Computed values

We ran DFT-r2SCAN on the (101) surface of Ta2Ge [I4/mcm] and found that its work function is 4.1 eV.

When ZnNd3O(011) [Cmcm] is calculated with r²SCAN+rVV10, the work function is 3.1 eV.

We ran DFT-r2SCAN on SnPt7Si2(114) [I4/mmm] and found that its work function is 5.2 eV.

We ran DFT-r2SCAN on MoLa2N3(110) [Immm] and found that its work function is 2.9 eV.

We ran DFT-r2SCAN on In3HfMg2(131) [Cmmm] and found that its work function is 4.1 eV.

We ran DFT-r2SCAN on WNbSi(210) [Pnma] and found that its work function is 4.7 eV.

We ran DFT-r2SCAN on In3Ba7O2(010) [Cmmm] and found that its work function is 2.5 eV.

When RuNiSc(121) [Imma] (no spin) is calculated with DFT-r2SCAN, the work function is 4.0 eV.

When Ti5Ge4(111) [Pnma] is calculated with DFT-r2SCAN, the work function is 4.3 eV.

We ran DFT-r2SCAN on Rh2NiTi(110) [P4/mmm] and found that its work function is 4.2 eV.

When CoFe8(332) [I4/mmm] is calculated with DFT-r2SCAN, the work function is 4.1 eV.

When Pd2S(010) [Cmcm] is calculated with DFT-r2SCAN, the work function is 5.3 eV.

When the (20-1) surface of LaTa2O6 [C2/m] is calculated with DFT-r2SCAN, the work function is 4.0 eV.

When Cu4Sc3Si4(121) [Immm] is calculated with DFT-r2SCAN, the work function is 4.3 eV.

We ran DFT-r2SCAN on the (11-2) surface of Ti4TaMo [C2/m] and found that its work function is 4.4 eV.

We ran r²SCAN+rVV10 on the (111) surface of Fe5B6 [Cmmm] and found that its work function is 5.1 eV.

We ran r²SCAN+D4 on hexagonal Sb2Te(01-11) [P-3m1] and found that its work function is 4.2 eV.

We ran r²SCAN+rVV10 on AgTe2(10-1) [C2/m] and found that its work function is 4.7 eV.

When Ti4Ge3Si(012) [P21/m] is calculated with DFT-PBEsol, the work function is 4.1 eV.

When InY3N2(10-10) [P63/mmc] is calculated with DFT-r2SCAN, the work function is 2.9 eV.

When Sn3Ir2(0001) [P63/mmc] is calculated with DFT-PBEsol, the work function is 4.2 eV.

We ran DFT-r2SCAN on the (111) surface of CrB-type ZrAl [Cmcm] and found that its work function is 4.1 eV.

We ran DFT-r2SCAN on AgMg2Nd(310) [Fm-3m] and found that its work function is 3.2 eV.

We ran DFT-r2SCAN on Pd2PuSi2(101) [I4/mmm] and found that its work function is 2.8 eV.

When L12 Pd3Co(111) is calculated with DFT-r2SCAN, the work function is 4.9 eV.

We ran DFT-r2SCAN on Sn2RhCa(021) [Cmcm] and found that its work function is 3.5 eV.

When WNbO5(11-2) [C2/c] (another cut) is calculated with DFT-r2SCAN, the work function is 4.9 eV.

We ran DFT-r2SCAN on the (10-17) surface of Sc2ZnO [R-3m] and found that its work function is 3.1 eV.

We ran r²SCAN+rVV10 on L12 SnPt3(110) [Pm-3m] and found that its work function is 5.0 eV.

We ran DFT-r2SCAN on Y2GeO2(102) [I4/mmm] and found that its work function is 2.7 eV.

When CuRbTe2(103) [P4/nmm] is calculated with r²SCAN+rVV10, the work function is 4.2 eV.

We ran DFT-r2SCAN on Tc2MoB(023) [Cmcm] and found that its work function is 4.6 eV.